First-principles data

Task: estimate the transition-state theory on PBEsol with r²SCAN+rVV10's prefactor result for Mg/Mg(0001), single adatom at a B-type step (remark: the same calculation in r2SCAN+rVV10 missed its lab check on barriers; only a scale, as the barrier is under 3 kT).
Answer: rate per path of descending the step by a hop (250 °C) 1.1e+11 s⁻¹ and rate per path of descending the step by a hop (400 °C) 2.2e+11 s⁻¹

Task: estimate the transition-state theory on RPBE with r²SCAN+rVV10's prefactor result for a single Au adatom at a B step (with a triangular microfacet) of Al(111) (remark: the same calculation in r2SCAN+rVV10 missed its lab check on barriers; only a scale, as the barrier is under 3 kT).
Answer: rate per path of descending the step by a hop (400 °C) 1.3e+11 s⁻¹

Q: What does transition-state theory on RPBE with PBEsol's prefactor give for a single Mo adatom at an A step (with a square microfacet) of Zr(0001) (remark: the same calculation in r2SCAN+rVV10 missed its lab check on barriers; the program warned about an electronic state; the slab's magnetism may be an artefact; the prefactor is assumed, and may be tenfold off; only a scale, as the barrier is under 3 kT)?
A: The rate per path of descending the step by a hop (100 °C) is 3e+11 s⁻¹, the rate per path of descending the step by a hop (250 °C) is 6.3e+11 s⁻¹ and the rate per path of descending the step by a hop (400 °C) is 9.4e+11 s⁻¹.

Q: What does transition-state theory on r²SCAN+rVV10 give for a single Pd adatom at a close-packed step of Mo(110) (remark: this method missed its lab check on barriers; the slab's magnetism may be an artefact)?
A: The rate per path of descending the step by a hop (25 °C) is 0.041 s⁻¹, the rate per path of descending the step by a hop (100 °C) is 22 s⁻¹, the rate per path of descending the step by a hop (250 °C) is 28000 s⁻¹ and the rate per path of descending the step by a hop (400 °C) is 1.5e+06 s⁻¹.

Q: What does transition-state theory on PBEsol with r²SCAN+rVV10's prefactor give for a lone Nb adatom at a square-microfaceted A step on Cu(111) (remark: the same calculation in r2SCAN+rVV10 missed its lab check on barriers; the adatom is metastable, as it's lower once it enters or rearranges the surface)?
A: The rate per path of descending the step by a hop (25 °C) is 1.8e-06 s⁻¹, the rate per path of descending the step by a hop (100 °C) is 0.0072 s⁻¹, the rate per path of descending the step by a hop (250 °C) is 94 s⁻¹ and the rate per path of descending the step by a hop (400 °C) is 18000 s⁻¹.

Task: estimate the transition-state theory on r²SCAN+rVV10 result for a single Au adatom at a close-packed step of W(110) (remark: this method missed its lab check on barriers; the slab's magnetism may be an artefact).
Answer: rate per path of descending the step by a hop (25 °C) 3.4e+08 s⁻¹, rate per path of descending the step by a hop (100 °C) 1.7e+09 s⁻¹, rate per path of descending the step by a hop (250 °C) 1e+10 s⁻¹ and rate per path of descending the step by a hop (400 °C) 2.9e+10 s⁻¹

Q: What does transition-state theory on RPBE with r²SCAN+rVV10's prefactor give for a single Ag adatom at a B step (with a triangular microfacet) of Re(0001) (remark: the same calculation in r2SCAN+rVV10 missed its lab check on barriers)?
A: The rate per path of descending the step by a hop (25 °C) is 8.4e+07 s⁻¹, the rate per path of descending the step by a hop (100 °C) is 5.5e+08 s⁻¹, the rate per path of descending the step by a hop (250 °C) is 4.6e+09 s⁻¹ and the rate per path of descending the step by a hop (400 °C) is 1.5e+10 s⁻¹.

Task: estimate the transition-state theory on PBEsol result for a single Mn adatom at a close-packed step of Rh(100) (remark: the same calculation in r2SCAN+rVV10 missed its lab check on barriers).
Answer: rate per path of descending the step by a hop (25 °C) 5.5e-07 s⁻¹, rate per path of descending the step by a hop (100 °C) 0.0034 s⁻¹, rate per path of descending the step by a hop (250 °C) 71 s⁻¹ and rate per path of descending the step by a hop (400 °C) 18000 s⁻¹